We ran r2SCAN meta-GGA on tetragonal ThFe2Si2 (I4/mmm, tetragonal) and found that its R(450 nm) is 46 %, its R(550 nm) is 48 %, its R(633 nm) is 50 % and its R(650 nm) is 51 %.
We ran r²SCAN with spin–orbit coupling on monoclinic C10H18P2Pb (C2/c, monoclinic) and found that its spin-orbit-induced spin splitting in the valence band is 0.00 meV, its valence-band spin-splitting constant is 0.00 eV Å, its spin splitting of the conduction band is 0.00 meV and its spin-splitting coefficient α for conduction electrons is 0.00 eV Å.
We ran r2SCAN meta-GGA on trigonal Pu2H3Cl (P-3m1, trigonal) and found that its n(Cl 3p) per atom summed over filled states is 5.2 and its occupied Cl 3p band center relative to the Fermi level is -7.01 eV.
We ran r2SCAN meta-GGA on γ-brass Ag5Zn8 and found that its real part of the dielectric function at 633 nm is -17 and its dielectric loss factor ε″ at 633 nm wavelength is 29.
We ran r2SCAN meta-GGA on orthorhombic TlCd3O4 (Pmn21, orthorhombic) and found that its DOS(EF) (with SOC) is 0.23 per eV per atom.
When tetragonal HfPt6Zn (P4/mmm, tetragonal) is calculated with r2SCAN meta-GGA, the color coordinate L* is 81, the a* is 0.00, the b* value is -3 and the CIELAB chroma is 3.
We ran r2SCAN meta-GGA on orthorhombic Y4GaSbS9 (Aea2, orthorhombic) and found that its main component Vzz of the EFG tensor at Ga is -1.96 ×10²¹ V/m², its gallium electric field gradient (EFG) asymmetry parameter is 0.55, its absolute value of eQV_zz/h at the gallium nucleus is 8.12 MHz, its max. NQR freq. (Ga) is 4.26 MHz, its main component Vzz of the EFG tensor at Sb is -25.7 ×10²¹ V/m² and its antimony electric field gradient (EFG) asymmetry parameter is 0.65.
When orthorhombic Sr3Ca4Au4 (Immm, orthorhombic) is calculated with r2SCAN meta-GGA, the color coordinate L* is 87, the a* is 0.00, the b* value is 6 and the CIELAB chroma is 6.
When rhombohedral ThMgIr2H6 (R-3m, rhombohedral) is calculated with r2SCAN meta-GGA, the electron band mass is 0.71 m₀.
We ran HSE06 hybrid DFT on monoclinic TiV2Cl6 (C2/m, monoclinic) and found that its calculated direct band gap is 2.86 eV.
We ran r²SCAN shifted to the HSE06 gap on monoclinic ytterbium dioxide (C2/m, monoclinic) and found that its RI at 589 nm (along b) is 1.90, its n (λ = 589 nm, E at 34° to c) is 1.94 and its refractive index for 589 nm light polarised at an angle of 26° to the a-axis is 2.03.
We ran r2SCAN meta-GGA on orthorhombic CaYPd2In4 (Amm2, orthorhombic) and found that its mean Ca Bader volume is 14.3 Å^3, its mean Y Bader volume is 17.4 Å^3, its mean Pd Bader volume is 24.0 Å^3 and its mean In Bader volume is 24.8 Å^3.